Calculated properties

Crystal & Symmetry & Functional & Result \\
\hline
Na$_2$Am(CO$_3$)(PO$_4$) & P2$_1$/m & r2SCAN shifted to the HSE06 gap & zero-frequency electronic refractive index 1.60; electronic dielectric constant 2.55; refractive index at a wavelength of 589 nm 1.62; static electronic birefringence 0.102; birefringence at 589 nm 0.110; Abbe number 34 \\
NaAlVCl$_6$ & P$\bar{3}$1c & r2SCAN+U & volume 22.8 Å³ per atom \\
Na$_3$MoN$_3$ & Cc & r2SCAN & K$_0$ 58 GPa \\
Nd5Mg41 & I4/m & r2SCAN & Nd 5d PDOS at E$_F$ (states/eV/Nd atom) 1.03 \\
Ba4SrSn5O15 & P4/mmm & r2SCAN & average Bader charge of Ba 1.58 e; average Bader charge of Sr 1.65 e; average Bader charge of Sn 2.60 e; average Bader charge of O -1.40 e \\
CsEuCr$_2$O$_8$ & P$\bar{3}$m1 & r2SCAN & basal-plane hole effective mass 9.5 mₑ \\
Cr2PaNpO8 & C2 & r2SCAN+U & volume 11.8 Å³ per atom \\
Hf$_6$FeZn$_5$ & Immm & r2SCAN & magnetic polarization J 0.017 T; spin polarization of the density of states at the Fermi level 62 % \\